Task: estimate the Boltzmann equation in r2SCAN result for 4H-SiC (P6_3mc, no. 186).
Answer: share of the lattice thermal conductivity that is tunnelling between modes at 300 K by the Boltzmann equation in r2SCAN 0.08 %, ratio of the lattice thermal conductivity in r2SCAN at 300 K in the best direction to that in the worst 1.3, lattice thermal conductivity in r2SCAN at 300 K in the worst direction 341.58 W/(m K), mean width of the phonons, as a share of their frequency, in r2SCAN at 300 K 0.1 % and mean lattice thermal conductivity at 300 K by the Boltzmann equation in r2SCAN 400.20 W/(m K)
Experiment gives it a thermal conductivity of 5 W/(cm K) (4H).